Relaxed structures from a DFT study of atomic H adsorbed on Si-terminated NiSi2(111) precovered with 6.9 I per nm²

They can include metastable forms and reference structures, such as a clean host or a free molecule. Learned potentials proposed many of the starting structures, and made any amorphous part.

A slab (HI8Ni36Si72), relaxed in rev-vdW-DF2 with the first 54 atoms held:
117
Lattice="11.5344 0 0 -5.7672 9.9891 0 0 0 27.5" pbc="T T F"
Si 0 2.22 6
Si 3.845 2.22 6
Si 7.69 2.22 6
Si -1.922 5.55 6
Si 1.922 5.55 6
Si 5.767 5.55 6
Si -3.845 8.879 6
Si 0 8.879 6
Si 3.845 8.879 6
Ni 1.922 1.11 6.785
Ni 5.767 1.11 6.785
Ni 9.612 1.11 6.785
Ni 0 4.44 6.785
Ni 3.845 4.44 6.785
Ni 7.69 4.44 6.785
Ni -1.922 7.769 6.785
Ni 1.922 7.769 6.785
Ni 5.767 7.769 6.785
Si 0 0 7.57
Si 3.845 0 7.57
Si 7.69 0 7.57
Si -1.922 3.33 7.57
Si 1.922 3.33 7.57
Si 5.767 3.33 7.57
Si -3.845 6.659 7.57
Si 0 6.659 7.57
Si 3.845 6.659 7.57
Si 1.922 1.11 9.139
Si 5.767 1.11 9.139
Si 9.612 1.11 9.139
Si 0 4.44 9.139
Si 3.845 4.44 9.139
Si 7.69 4.44 9.139
Si -1.922 7.769 9.139
Si 1.922 7.769 9.139
Si 5.767 7.769 9.139
Ni 0 0 9.924
Ni 3.845 0 9.924
Ni 7.69 0 9.924
Ni -1.922 3.33 9.924
Ni 1.922 3.33 9.924
Ni 5.767 3.33 9.924
Ni -3.845 6.659 9.924
Ni 0 6.659 9.924
Ni 3.845 6.659 9.924
Si 0 2.22 10.709
Si 3.845 2.22 10.709
Si 7.69 2.22 10.709
Si -1.922 5.55 10.709
Si 1.922 5.55 10.709
Si 5.767 5.55 10.709
Si -3.845 8.879 10.709
Si 0 8.879 10.709
Si 3.845 8.879 10.709
Si -1.896 3.313 12.299
Si 1.95 3.313 12.299
Si 5.796 3.313 12.298
Si -3.817 6.643 12.298
Si 0.027 6.643 12.298
Si 3.873 6.644 12.299
Si -5.74 9.973 12.294
Si -1.894 9.973 12.298
Si 1.95 9.975 12.299
Ni 0.029 2.198 13.029
Ni 3.873 2.202 13.032
Ni 7.72 2.202 13.033
Ni -1.892 5.532 13.042
Ni 1.951 5.533 13.044
Ni 5.797 5.534 13.032
Ni -3.819 8.864 13.029
Ni 0.03 8.862 13.042
Ni 3.878 8.865 13.029
Si 1.951 1.093 13.833
Si 5.797 1.095 13.83
Si 9.643 1.092 13.836
Si 0.029 4.416 13.813
Si 3.877 4.421 13.83
Si 7.717 4.42 13.83
Si -1.898 7.755 13.81
Si 1.958 7.756 13.813
Si 5.796 7.753 13.833
Si 0.048 2.184 15.491
Si 3.894 2.191 15.494
Si 7.739 2.191 15.495
Si -1.867 5.523 15.508
Si 1.965 5.525 15.512
Si 5.817 5.521 15.494
Si 0.05 8.844 15.508
Si -3.801 8.854 15.488
Si 3.899 8.855 15.491
Ni 1.973 1.08 16.087
Ni 5.818 1.08 16.083
Ni 9.662 1.081 16.09
Ni 0.05 4.397 16.06
Ni 3.896 4.41 16.083
Ni 7.741 4.41 16.083
Ni -1.882 7.745 16.057
Ni 1.984 7.747 16.06
Ni 5.818 7.74 16.087
Si 0.051 6.63 16.917
Si -1.872 3.298 16.961
Si 1.973 3.298 16.958
Si 5.82 3.299 16.968
Si -3.795 6.631 16.955
Si 3.898 6.631 16.958
Si -5.716 9.959 16.979
Si -1.873 9.96 16.955
Si 1.975 9.961 16.962
H 0.046 6.631 18.418
I 5.813 3.303 19.437
I -1.838 3.374 19.431
I 1.928 3.374 19.428
I -3.716 6.634 19.426
I 3.81 6.632 19.428
I -1.836 9.891 19.426
I 1.926 9.894 19.432
I -5.722 9.963 19.449

A slab (HI8Ni36Si72), relaxed in rev-vdW-DF2 with the first 54 atoms held:
117
Lattice="11.5344 0 0 -5.7672 9.9891 0 0 0 27.5" pbc="T T F"
Si 0 2.22 6
Si 3.845 2.22 6
Si 7.69 2.22 6
Si -1.922 5.55 6
Si 1.922 5.55 6
Si 5.767 5.55 6
Si -3.845 8.879 6
Si 0 8.879 6
Si 3.845 8.879 6
Ni 1.922 1.11 6.785
Ni 5.767 1.11 6.785
Ni 9.612 1.11 6.785
Ni 0 4.44 6.785
Ni 3.845 4.44 6.785
Ni 7.69 4.44 6.785
Ni -1.922 7.769 6.785
Ni 1.922 7.769 6.785
Ni 5.767 7.769 6.785
Si 0 0 7.57
Si 3.845 0 7.57
Si 7.69 0 7.57
Si -1.922 3.33 7.57
Si 1.922 3.33 7.57
Si 5.767 3.33 7.57
Si -3.845 6.659 7.57
Si 0 6.659 7.57
Si 3.845 6.659 7.57
Si 1.922 1.11 9.139
Si 5.767 1.11 9.139
Si 9.612 1.11 9.139
Si 0 4.44 9.139
Si 3.845 4.44 9.139
Si 7.69 4.44 9.139
Si -1.922 7.769 9.139
Si 1.922 7.769 9.139
Si 5.767 7.769 9.139
Ni 0 0 9.924
Ni 3.845 0 9.924
Ni 7.69 0 9.924
Ni -1.922 3.33 9.924
Ni 1.922 3.33 9.924
Ni 5.767 3.33 9.924
Ni -3.845 6.659 9.924
Ni 0 6.659 9.924
Ni 3.845 6.659 9.924
Si 0 2.22 10.709
Si 3.845 2.22 10.709
Si 7.69 2.22 10.709
Si -1.922 5.55 10.709
Si 1.922 5.55 10.709
Si 5.767 5.55 10.709
Si -3.845 8.879 10.709
Si 0 8.879 10.709
Si 3.845 8.879 10.709
Si -1.892 3.315 12.292
Si 1.948 3.314 12.292
Si 5.797 3.31 12.294
Si -3.816 6.638 12.299
Si 0.026 6.65 12.275
Si 3.871 6.64 12.298
Si -5.74 9.98 12.309
Si -1.9 9.974 12.29
Si 1.955 9.976 12.29
Ni 3.873 2.201 13.033
Ni 7.723 2.203 13.035
Ni -1.878 5.534 13.044
Ni 1.937 5.533 13.042
Ni 5.796 5.524 13.035
Ni -3.814 8.855 13.042
Ni 0.03 8.87 13.019
Ni 3.87 8.858 13.041
Ni 0.03 2.221 13.065
Si 1.953 1.09 13.835
Si 5.797 1.096 13.826
Si 9.641 1.09 13.835
Si 3.868 4.422 13.829
Si 7.725 4.423 13.829
Si 5.794 7.746 13.833
Si -1.885 7.753 13.835
Si 1.947 7.754 13.836
Si 0.031 4.427 13.887
Si -1.865 5.524 15.449
Si 1.961 5.525 15.449
Si 0.049 8.891 15.415
Si 0.05 2.185 15.532
Si 3.897 2.188 15.488
Si 7.738 2.188 15.49
Si 5.817 5.509 15.497
Si -3.786 8.835 15.503
Si 3.885 8.836 15.504
Ni 1.98 1.064 16.09
Ni 5.819 1.091 16.084
Ni 9.657 1.065 16.09
Ni 3.882 4.411 16.081
Ni 7.753 4.412 16.083
Ni -1.843 7.727 16.106
Ni 1.946 7.728 16.107
Ni 5.817 7.728 16.087
Ni 0.051 4.404 16.208
Si 0.051 6.72 16.94
Si 2.015 3.259 16.98
Si 5.818 3.304 16.969
Si 9.622 3.26 16.977
Si -3.795 6.622 16.964
Si 3.895 6.621 16.966
Si -5.716 9.941 16.968
Si -1.86 9.959 16.969
Si 1.963 9.96 16.971
H 0.055 5.224 17.645
I 5.816 3.298 19.437
I -3.704 6.614 19.437
I 3.802 6.612 19.439
I -5.718 9.925 19.435
I -1.837 9.878 19.443
I 1.936 9.884 19.444
I -1.846 3.309 19.453
I 1.944 3.306 19.459
